Crystal	Symmetry	System	Method	Maximum stable charge state [e]
ordered Mg₀.₅Zn₀.₅Se	P-4m2, No. 115	Pd_Zn, ordered phase of the alloy	DD-RSH-CAM	1